DFT results

We ran rVV10 on Mo4S2Te3Se3 (space group Pm) and found that its formation energy from the elements is -0.50 eV atom⁻¹. We ran hybrid DFT (HSE06) on ordered Cd0.2Mg0.8S0.4Se0.6 (space group Imm2) and found that its formation energy from the elements is -1.33 eV atom⁻¹. When ZrV2C2 (space group Immm) is calculated with DFT (r2SCAN), the formation energy from the elements is -0.78 eV atom⁻¹. We ran DFT (r2SCAN) on TaCo3Al2 (space group P4/mmm) and found that its formation energy from the elements is -0.40 eV atom⁻¹. We ran MS0 on MgPdGa (space group I4mm) and found that its formation energy from the elements is -0.64 eV atom⁻¹. We ran PET-OMAD-S (machine-learned potential) on InAl5As4P2 (space group P3m1) and found that its formation energy from the elements is -0.41 eV atom⁻¹. We ran PET-OMat-S (machine-learned potential) on MgPtNiIn (space group F-43m) and found that its formation energy from the elements is -0.44 eV atom⁻¹. When lanthanum dicarbide (space group C2/m) is calculated with hybrid DFT (HSE06), the formation energy from the elements is -0.26 eV atom⁻¹. When LaC2 (I4/mmm) is measured, the formation enthalpy is -17 kcal/mol (298 K). When Pb3SnSe4 (space group I4/mmm) is calculated with MACE-MPA-0 (machine-learned potential), the formation energy from the elements is -0.54 eV atom⁻¹. We ran DFT (r2SCAN) on Y3Ni3Sn (space group Cmcm) and found that its formation energy from the elements is -0.52 eV atom⁻¹. When SrBi2S4 (space group R3m) is calculated with r²SCAN+rVV10 (remark: doubtful: it includes the strain energy of another functional's geometry), the formation energy from the elements is -0.83 eV atom⁻¹. We ran r²SCAN+SOC on CaRh3Ga2 (space group P6/mmm) and found that its formation energy from the elements is -0.70 eV atom⁻¹. We ran AM05 on Ag8Ga (space group I4/mmm) (remark: doubtful: it includes the strain energy of another functional's geometry) and found that its formation energy from the elements is -0.01 eV atom⁻¹. When Pd2AgCu2In (space group P3m1) is calculated with DFT (r2SCAN) (remark: doubtful: it includes the strain energy of another functional's geometry), the formation energy from the elements is -0.17 eV atom⁻¹. When Co7AgCuSn3 (space group Imm2) is calculated with hybrid DFT (HSE06), the formation energy from the elements is -0.05 eV atom⁻¹. We ran RPA@PBEsol on TaCo2Ga (space group P4/mmm) (remark: doubtful: it includes the strain energy of another functional's geometry) and found that its formation energy from the elements is -0.17 eV atom⁻¹.